r2SCAN meta-GGA run on monoclinic TiMoPt2Ni2 (Cm, no. 8) finished: calculated energy gap = 0.00 eV
DFT (PBE) run on trigonal InAuSb2 (P3m1, no. 156) finished: calculated energy gap = 0.00 eV
HSE06@PBE run on SrCdZnAs2 (P3m1), (11-20) surface, 4.3 Å film finished: calculated energy gap = 1.67 eV
GW (G₀W₀@PBE) run on soda niter (sodium nitrate) finished: calculated energy gap = 7.17 eV